DFT results

- the 180° domain wall on (31-40) in wurtzite GaN, an IDB* with a kink every 3½ cells, whose step moves those kinks, at +5% biaxial strain across the polar axis: r²SCAN+rVV10 (remark: this method missed its lab check) dilatation normal to the domain wall 6 pm